formula & space group & theory & remark & ΔE$_{mix}$ vs. Pm-3m Ti$_3$InN and Pm-3m Co$_3$InN [meV per atom] \\
\hline
TiCo2InN & P4/mmm & DFT (r2SCAN) & doubtful & -24.14 \\